Calculated properties

At the LDA level, rhombohedral Rb<sub>2</sub>AuF in R-3m, #166 shows a CBM effective mass of 0.39 m₀.
At the r²SCAN+D4 level, monoclinic ordered In<sub>1.5</sub>Al<sub>0.5</sub>Se<sub>3</sub> in Cm, #8 (remark: doubtful) shows a CBM effective mass of 0.62 m₀.
According to r²SCAN+rVV10, rhombohedral SnPb<sub>3</sub>Se<sub>2</sub>Te<sub>2</sub> in R3m, #160 has a CBM effective mass of 0.14 m₀.
According to r2SCAN, rhombohedral SrMgNBr in R-3m, #166 has a CBM effective mass of 0.25 m₀.
According to PBEsol, monoclinic LiZrAsO<sub>5</sub> in C2/c, #15 has a CBM effective mass of 0.64 m₀.
At the PBEsol level, monoclinic Cu<sub>2</sub>AgC<sub>3</sub>N<sub>3</sub>S<sub>3</sub> in Cm, #8 shows a CBM effective mass of 0.57 m₀.
At the PBEsol level, rhombohedral Ca<sub>2</sub>CuO<sub>2</sub>Br in R-3m, #166 (remark: doubtful) shows a CBM effective mass of 1.03 m₀.
According to optB88-vdW, Au2AsPSe8 in P1 (remark: doubtful) has a CBM effective mass of 0.55 m₀.
At the r2SCAN level, monoclinic Cd<sub>2</sub>Si<sub>2</sub>AsN<sub>3</sub> in C2, #5 (remark: doubtful: it relaxed to a cell whose proportions differ from the given one's by over 8%) shows a CBM effective mass of 0.19 m₀.
According to rVV10, triclinic ordered Si<sub>0.75</sub>Ge<sub>0.25</sub>S<sub>1.5</sub>Se<sub>0.5</sub> in P1, #1 (remark: doubtful: it relaxed to a cell whose proportions differ from the given one's by over 8%) has a CBM effective mass of 0.92 m₀.
At the r2SCAN level, trigonal BaCa<sub>2</sub>SrNb<sub>2</sub>O<sub>9</sub> in P-3m1, #164 shows a CBM effective mass of 0.83 m₀.
According to LDA, trigonal Li<sub>2</sub>RhO<sub>2</sub>F in P-3m1, #164 has a CBM effective mass of 1.30 m₀.
At the MGGAC level, CsZn4P2As in P4/mmm shows a CBM effective mass of 0.25 m₀.
At the PBEsol level, monoclinic GeHfO<sub>3</sub> in P2<sub>1</sub>/m, #11 (remark: doubtful) shows a CBM effective mass of 0.83 m₀.
According to LMBJ, Hg2SiSe4 in I-4 has a CBM effective mass of 0.20 m₀.
At the HSE06+D3(BJ) level, rhombohedral ordered In<sub>0.5</sub>Ga<sub>0.5</sub>Se in R3m, #160 shows a CBM effective mass of 0.13 m₀.